* Co2PtAl4 (Imm2): OFR2 D(E) averaged from about 0.2 eV below to about 0.2 eV above EF 0.472 states/eV per atom
* Al2In4Sb3As3 (P-4m2): r2SCAN median ħω of optical transitions 3.730 eV
* C10H14O4Pt (P-1), at 6 GPa: rVV10 computed smallest valence-to-conduction band gap at the same k-point 1.901 eV
* CuCl2, 2D slab, -2.4% uniaxial strain in its plane, at right angles to a shortest lattice vector: PBEsol IP 6.4 eV
* OsMn7 (I4/mmm): SevenNet-0 (machine-learned potential) stiffness matrix element C44 107.0 GPa, Poisson's ratio from the Hill-averaged bulk and shear moduli 0.397, speed of sound (longitudinal, polycrystalline) 5.369 km/s, transverse sound velocity vt of the polycrystalline aggregate 2.223 km/s, Debye temperature (elastic) 334.4 K
* GaV2Cl6 (C2/m): PBEsol+DMFT largest paramagnetic-state d-shell local moment at long times 2.886 μ_B, maximum instantaneous local moment of a d shell 3.000 μ_B
* Pt3Ni3Zn2 (Pmmm): LDA (remark: doubtful: it includes the strain energy of another functional's geometry) E_form -0.2 eV atom⁻¹
* NiCo4Mn (P2/m): r2SCAN D(E) averaged from about 0.2 eV below to about 0.2 eV above EF 0.644 states/eV per atom, spin polarisation of the electronic states near the Fermi level -54.68 %, maximum site-projected spin moment 3.567 μ_B